DFT results

compound; symmetry; system; method; remark; result
Cd4Al2Sr3; C2/m; -; PBEsol; doubtful; "volumetric mass density 5.219 g cm⁻³; conventional unit-cell parameter β 111.8 deg"
Mn3CoFe2; P2/m; P = 4 GPa; PBEsol; -; "DOS within ~0.4 eV of EF 1.261 states/eV per atom; maximum local spin moment 1.113 Bohr magnetons"
Ru3Ti5; P4/mmm; -; LDA; -; DOS within ~0.2 eV of EF 0.725 states/eV per atom
Cr2OTeCl2; Pmmn; at 1 GPa; rVV10; -; volume 19.9 Å³ per atom
AlZnCo2Rh2Ti2; Imma; -; MACE-MPA-0 (machine-learned potential); -; volume 13.3 Å³ per atom
Sn2CrHf6; P-62m; -; r2SCAN+rVV10; -; volume 20.7 Å³ per atom
AuKS2; Cmcm; -; LDA; -; electron band mass 0.52 m_e
W3Ag2Ni; P4/mmm; on the lattice of W3Ir2Ni; HSE03; -; "c33 397.7 GPa; c44 170.6 GPa; VRH Poisson's ratio 0.371; longitudinal wave velocity of the polycrystalline aggregate 5.069 km s⁻¹; speed of sound (shear waves, polycrystal) 2.293 km s⁻¹; Debye temperature ΘD from the average sound velocity 317.7 K"